Calculations on LaTiAlGe2 in I-4m2 with PET-OMat-S (machine-learned potential) yield an elastic constant C44 of 45.29 GPa, a Poisson's ratio (Hill average) of 0.278, a longitudinal speed of sound in a polycrystal of 4.913 km/s, a transverse speed of sound in a polycrystal of 2.725 km/s and an elastic Debye temperature of 330.6 K. Calculations on Hf3Cr2FeAu3Si6 in F222 with SOGGA (remark: doubtful: it includes the strain energy of another functional's geometry) yield an energy of mixing from HfFeAuSi2 and HfCrAuSi2 in the I-4m2 structure of 9.942 meV/atom.